r2SCAN+rVV10 run on a shorted capacitor of wurtzite Ga0.67Sc0.33N (0001) between Ta-ended TaC(111) electrodes, 8 cation planes thick, ordered alloy with zigzag chains of the rarer cation, rock-salt TaC strained to fit the film, abrupt single-domain model, at the interface that the polarization points away from (remark: not checked against measurements) finished: number of contacts per unit area between film Ga and electrode Ta atoms = 21.1 per nm², minimum Ga(film)–Ta(electrode) interatomic distance d_min = 3.31 Å, interatomic distance averaged over Ga(film)···Ta(electrode) contacts = 3.32 Å